Pb4MgS3Se2 (space group I4/mmm) by r2SCAN+rVV10+SOC (remark: doubtful: it includes the strain energy of another functional's geometry) => ΔEf -0.75 eV atom⁻¹
CaAuSb (space group P63mc) by WC (remark: doubtful: it relaxed to a cell whose proportions differ from the given one's by over 8%) => ΔEf -0.82 eV atom⁻¹
BiZr2Sb3 (space group Fmm2) by MACE-MPA-0 (machine-learned potential) => ΔEf -0.45 eV atom⁻¹
CrNbHf4N6 (space group Amm2) by DFT (LDA) (remark: doubtful: it includes the strain energy of another functional's geometry) => ΔEf -1.73 eV atom⁻¹
RuS4 (space group C2/c) by r2SCAN+D3(BJ) => ΔEf 0.07 eV atom⁻¹
Mg2As2O7 (space group P-1) by r2SCAN-L => ΔEf -1.95 eV atom⁻¹
AlWTi2 (space group P4/mmm) by PET-MAD-S 1.6 (machine-learned potential) => ΔEf -0.26 eV atom⁻¹
PbCd2O4 (space group Pbam) by optPBE-vdW => ΔEf -1.16 eV atom⁻¹
V2Se3 (space group P-31c) by DFT-PBEsol (remark: doubtful: it relaxed to a cell whose proportions differ from the given one's by over 8%) => ΔEf -0.72 eV atom⁻¹
ZnPb2O3 (space group P-3m1) by DFT-PBEsol => ΔEf -0.99 eV atom⁻¹
Ga2Ni3Sc (space group P63/mmc) by DFT-HSE06 => ΔEf -0.60 eV atom⁻¹
RbNbCl6 (space group C2/m) by vdW-DF-C09 => ΔEf -1.79 eV atom⁻¹